DFT results

| Formula | Case | Theory | Remark | Result |
|---|---|---|---|---|
| amorphous MoO$_{3}$ slab with a surface OH density of 4.1 per nm², modeling the native oxide on molybdenum | reaction HfI4 → HfI3* + I*, slab cell with a surface area of 1.46 nm² | HSE06-D3(BJ)//r2SCAN+rVV10 | not checked against measurements; one patch of a glass that a learned potential made; the path is probably at a poor site | energy of the adsorbed products relative to the separated reactants -1.40 eV |
| gaseous BCl2(acac)⁻ | doublet, anion of: (acetylacetonato)dichloroborane | ωB97X-D3(BJ) | - | highest Cl Hirshfeld spin population 0.01; Hirshfeld spin population on the acetylacetonato ligand 0.97 |